Calculated properties

We ran r2SCAN+U on potassium cobalt manganese fluoride (KCoMnF7) in Imma, no. 74 and found that its lead of parallel spins over the best other order is 5 meV per magnetic atom.
When Na2HgGeTe4 in I-42m, no. 121 is calculated with HSEsol, the magnetic moment is 0.00 μB/atom.